First-principles data

Calculations on cerium-doped HfO2 in the polar Pca2_1 phase, Ce on 6.25% of cation sites (stress-free, one Hf30Ce2O64 SQS, homogeneous ferroelectric reversal along the tetragonal-mediated path) with r2SCAN+rVV10 yield a mean anion displacement between the two polarization states, relative to the cations of 0.560 Å and a path-averaged Z* per anion of -1.94 e.
With r2SCAN+rVV10, we obtain for the polar Pca2₁ phase of HfO2 with 3.12 cat.% Al and F on 1.56% of anion sites (stress-free, one Hf31AlO63F SQS, homogeneous ferroelectric reversal along the tetragonal-mediated path) (remark: the tetragonal structure is distorted) a mean anion displacement between the two polarization states, relative to the cations of 0.548 Å and a path-averaged Z* per anion of -1.91 e.
With r2SCAN+rVV10, we obtain for the polar o-phase of HfO2 (Pca2₁) (+1% biaxially strained (111) film, homogeneous polarization reversal by polar/spacer layer interchange) a mean anion displacement between the two polarization states, relative to the cations of 0.555 Å and a path-averaged Z* per anion of -1.94 e.
Calculations on polar orthorhombic HfO2 (space group 29) with cation-site Co at 6.25% and compensating O vacancies on 3.12% of the O sublattice (all stresses relaxed to zero, one SQS model Hf30Co2O62, homogeneous (not domain-wall) switching with polar and spacer layers swapped) with r2SCAN+rVV10 yield a mean anion displacement between the two polarization states, relative to the cations of 0.530 Å and a path-averaged Z* per anion of -1.95 e.
With r2SCAN+rVV10, we obtain for wurtzite AlN alloyed with Ca and Ta at 16.7% and 8.33% of the cation sites, respectively (0 GPa, one Al36Ca8Ta4N48 quasirandom supercell, spatially uniform +P to −P switching through P6_3/mmc) a mean anion displacement between the two polarization states, relative to the cations of 1.173 Å and a path-averaged Z* per anion of -3.04 e.
Calculations on Ga–Sc co-doped polar o-phase Hf0.5Zr0.5O2 (Pca2_1) with Ga on 6.25% and Sc on 6.25% of cation sites, compensated by vacancies on 3.12% of O sites (stress-free, one Hf14Zr14Ga2Sc2O62 SQS, homogeneous ferroelectric reversal along the tetragonal-mediated path) with r2SCAN+rVV10 (remark: a more distorted form of the stress-free polar phase is lower; includes an atom's hop to another site) yield a mean anion displacement between the two polarization states, relative to the cations of 0.481 Å and a path-averaged Z* per anion of -1.97 e.
With r2SCAN+rVV10, we obtain for wurtzite GaN alloyed with Mg and Ti at 8.33% and 8.33% of the cation sites, respectively (0 GPa, one Ga40Mg4Ti4N48 quasirandom supercell, spatially uniform +P to −P switching through P6_3/mmc) a mean anion displacement between the two polarization states, relative to the cations of 1.252 Å and a path-averaged Z* per anion of -3.00 e.
Calculations on polar orthorhombic (Pca21) ZrO2 with Sr on 3.12% of the cation sites and compensating vacancies on 1.56% of the O sites ((111) film at -2% biaxial strain, one quasi-random Zr31SrO63 cell, uniform polarization reversal with oxygen crossing the cation planes, through Pbcm) with r2SCAN+rVV10 yield a mean anion displacement between the two polarization states, relative to the cations of 0.654 Å and a path-averaged Z* per anion of -2.01 e.
Calculations on wurtzite AlN alloyed with Mg and Ta at 25% and 12.5% of the cation sites, respectively (film orientation (0001), biaxial strain -2%, one Al30Mg12Ta6N48 SQS, switching path: uniform, via layered hexagonal) with r2SCAN+rVV10 yield a mean anion displacement between the two polarization states, relative to the cations of 1.247 Å and a path-averaged Z* per anion of -2.95 e.
With r2SCAN+rVV10, we obtain for polar orthorhombic (Pca21) HfO2 with Ce on 25% of the cation sites (stress-free, one quasi-random Hf24Ce8O64 cell, uniform polarization reversal with oxygen crossing the cation planes, through Pbcm) a mean anion displacement between the two polarization states, relative to the cations of 0.809 Å and a path-averaged Z* per anion of -2.05 e.
With r2SCAN+rVV10, we obtain for polar orthorhombic (Pca21) HfO2 with Mn on 6.25% of the cation sites and compensating vacancies on 3.12% of the O sites (stress-free, one quasi-random Hf30Mn2O62 cell, uniform polarization reversal with oxygen crossing the cation planes, through Pbcm) a mean anion displacement between the two polarization states, relative to the cations of 0.692 Å and a path-averaged Z* per anion of -2.00 e.
With r2SCAN+rVV10, we obtain for polar orthorhombic (Pca21) Hf0.5Zr0.5O2 with Ge on 6.25% of the cation sites ((001) film at +1% biaxial strain, one quasi-random Hf15Zr15Ge2O64 cell, uniform polarization reversal with the polar and spacer layers swapping roles) a mean anion displacement between the two polarization states, relative to the cations of 0.447 Å and a path-averaged Z* per anion of -1.89 e.
Calculations on polar orthorhombic (Pca21) ZrO2 with Te on 3.12% of the cation sites (stress-free, one quasi-random Zr31TeO64 cell, uniform polarization reversal with oxygen crossing the cation planes, through Pbcm) with r2SCAN+rVV10 yield a mean anion displacement between the two polarization states, relative to the cations of 0.703 Å and a path-averaged Z* per anion of -2.06 e.
Calculations on polar orthorhombic (Pca21) Hf0.5Zr0.5O2 ((111) film at +2% biaxial strain, one quasi-random Hf16Zr16O64 cell, uniform polarization reversal with oxygen crossing the cation planes, through Pbcm) with r2SCAN+rVV10 yield a mean anion displacement between the two polarization states, relative to the cations of 0.743 Å and a path-averaged Z* per anion of -2.04 e.
With r2SCAN+rVV10, we obtain for La–Al co-doped polar o-phase ZrO2 (Pca2_1) with La on 6.25% and Al on 6.25% of cation sites, compensated by vacancies on 3.12% of O sites (all stresses relaxed to zero, one SQS model Zr28La2Al2O62, homogeneous (not domain-wall) switching with polar and spacer layers swapped) (remark: the polar phase is strongly distorted; includes an atom's hop to another site) a mean anion displacement between the two polarization states, relative to the cations of 0.474 Å and a path-averaged Z* per anion of -1.96 e.
Calculations on Zr-doped Pca21 HfO2, 50% of cation sites, with (100)-layered dopants occupying adjacent cation planes in sequence (Hf16Zr16O64 cell at zero stress, coherent polarization reversal via the tetragonal structure) with r2SCAN+rVV10 yield a mean anion displacement between the two polarization states, relative to the cations of 0.575 Å and a path-averaged Z* per anion of -1.96 e.
Calculations on Al–Ce co-doped polar o-phase ZrO2 (Pca2_1) with Al on 6.25% and Ce on 3.12% of cation sites, compensated by vacancies on 1.56% of O sites (stress-free, one Zr29Al2CeO63 SQS, homogeneous ferroelectric reversal along the tetragonal-mediated path) with r2SCAN+rVV10 yield a mean anion displacement between the two polarization states, relative to the cations of 0.476 Å and a path-averaged Z* per anion of -1.96 e.
Calculations on polar orthorhombic HfO2 (space group 29) with cation-site Ca at 3.12% and compensating O vacancies on 1.56% of the O sublattice (+2% biaxially strained (111) film, disorder represented by a single Hf31CaO63 SQS, concerted polarization flip, polar and spacer layers exchanging roles) with r2SCAN+rVV10 yield a mean anion displacement between the two polarization states, relative to the cations of 0.506 Å and a path-averaged Z* per anion of -1.94 e.
Calculations on Pca2₁ ZrO2 with Y on 12.5% and Mo on 6.25% of the cation sites (all stresses relaxed to zero, one SQS model Zr26Y4Mo2O64, homogeneous (not domain-wall) switching with polar and spacer layers swapped) with r2SCAN+rVV10 yield a mean anion displacement between the two polarization states, relative to the cations of 0.512 Å and a path-averaged Z* per anion of -1.97 e.
With r2SCAN+rVV10, we obtain for wurtzite ZnO doped with 33.3% Cd on the cation sites (0 GPa, one Zn32Cd16O48 quasirandom supercell, spatially uniform +P to −P switching through P6_3/mmc) a mean anion displacement between the two polarization states, relative to the cations of 1.254 Å and a path-averaged Z* per anion of -2.00 e.
Calculations on the polar Pca2₁ phase of HfO2 with 6.25 cat.% La and F on 3.12% of anion sites (stress-free, one Hf30La2O62F2 SQS, homogeneous ferroelectric reversal along the tetragonal-mediated path) with r2SCAN+rVV10 (remark: the tetragonal structure is distorted) yield a mean anion displacement between the two polarization states, relative to the cations of 0.547 Å and a path-averaged Z* per anion of -1.87 e.
With r2SCAN+rVV10, we obtain for polar orthorhombic Hf0.5Zr0.5O2 (space group 29) with cation-site La at 6.25% and compensating O vacancies on 1.56% of the O sublattice (0% biaxially strained (001) film, disorder represented by a single Hf15Zr15La2O63 SQS, concerted polarization flip, polar and spacer layers exchanging roles) a mean anion displacement between the two polarization states, relative to the cations of 0.507 Å and a path-averaged Z* per anion of -1.96 e.
With r2SCAN+rVV10, we obtain for Al–Ge co-doped polar o-phase ZrO2 (Pca2_1) with Al on 6.25% and Ge on 3.12% of cation sites, compensated by vacancies on 1.56% of O sites (0 GPa, one Zr29Al2GeO63 quasirandom supercell, spatially uniform +P to −P switching, cross-plane oxygen motion through Pbcm) (remark: the polar phase is strongly distorted) a mean anion displacement between the two polarization states, relative to the cations of 0.865 Å and a path-averaged Z* per anion of -2.01 e.
With r2SCAN+rVV10, we obtain for polar orthorhombic Hf0.5Zr0.5O2 (space group 29) with cation-site Sc at 6.25% and compensating O vacancies on 1.56% of the O sublattice (+2% biaxially strained (111) film, disorder represented by a single Hf15Zr15Sc2O63 SQS, concerted polarization flip, polar and spacer layers exchanging roles) a mean anion displacement between the two polarization states, relative to the cations of 0.493 Å and a path-averaged Z* per anion of -1.95 e.
With r2SCAN+rVV10, we obtain for polar orthorhombic (Pca21) ZrO2 with In on 12.5% of the cation sites and Nb on 12.5% of the cation sites (stress-free, one quasi-random Zr24In4Nb4O64 cell, uniform polarization reversal with oxygen crossing the cation planes, through Pbcm) a mean anion displacement between the two polarization states, relative to the cations of 0.703 Å and a path-averaged Z* per anion of -2.02 e.
With r2SCAN+rVV10, we obtain for silicon-doped HfO2 in the polar Pca2_1 phase, Si on 6.25% of cation sites (-1% biaxially strained (111) film, disorder represented by a single Hf30Si2O64 SQS, concerted polarization flip, polar and spacer layers exchanging roles) a mean anion displacement between the two polarization states, relative to the cations of 0.409 Å and a path-averaged Z* per anion of -1.92 e.
With r2SCAN+rVV10, we obtain for La–Y co-doped polar o-phase Hf0.5Zr0.5O2 (Pca2_1) with La on 3.12% and Y on 3.12% of cation sites, compensated by vacancies on 1.56% of O sites (stress-free, one Hf15Zr15LaYO63 SQS, homogeneous ferroelectric reversal along the tetragonal-mediated path) a mean anion displacement between the two polarization states, relative to the cations of 0.526 Å and a path-averaged Z* per anion of -1.96 e.
With r2SCAN+rVV10, we obtain for wurtzite AlN alloyed with Zn and Si at 4.17% and 4.17% of the cation sites, respectively (0 GPa, one Al44Zn2Si2N48 quasirandom supercell, spatially uniform +P to −P switching through P6_3/mmc) a mean anion displacement between the two polarization states, relative to the cations of 1.185 Å and a path-averaged Z* per anion of -2.97 e.
With r2SCAN+rVV10, we obtain for titanium-doped ZrO2 in the polar Pca2_1 phase, Ti on 6.25% of cation sites (-1% biaxially strained (001) film, disorder represented by a single Zr30Ti2O64 SQS, concerted polarization flip, polar and spacer layers exchanging roles) a mean anion displacement between the two polarization states, relative to the cations of 0.587 Å and a path-averaged Z* per anion of -2.01 e.
Calculations on polar orthorhombic (Pca21) Hf0.5Zr0.5O2 with Ga on 6.25% of the cation sites and Ta on 6.25% of the cation sites (stress-free, one quasi-random Hf14Zr14Ga2Ta2O64 cell, uniform polarization reversal with oxygen crossing the cation planes, through Pbcm) with r2SCAN+rVV10 yield a mean anion displacement between the two polarization states, relative to the cations of 0.738 Å and a path-averaged Z* per anion of -2.03 e.
Calculations on cerium-doped Hf0.5Zr0.5O2 in the polar Pca2_1 phase, Ce on 25% of cation sites (0 GPa, one Hf12Zr12Ce8O64 quasirandom supercell, spatially uniform +P to −P switching, cross-plane oxygen motion through Pbcm) with r2SCAN+rVV10 yield a mean anion displacement between the two polarization states, relative to the cations of 0.834 Å and a path-averaged Z* per anion of -2.03 e.
With r2SCAN+rVV10, we obtain for the polar Pca2₁ phase of ZrO2 with 3.12 cat.% Nb and N on 1.56% of anion sites (0 GPa, one Zr31NbO63N quasirandom supercell, spatially uniform +P to −P switching, cross-plane oxygen motion through Pbcm) a mean anion displacement between the two polarization states, relative to the cations of 0.691 Å and a path-averaged Z* per anion of -2.02 e.